First-principles data

Within r²SCAN, the dilute limit of Re doping in beta-zirconium monosilicide is found to have a heat of solution of Re on Si's site of 1.24 eV, a heat of solution of Re on Si's site at saturation of 1.78 eV, a change of volume by one atom of Re on Si's site of 8.3 Å³ and a binding energy of Re on Si's site with a vacancy of 0.27 eV.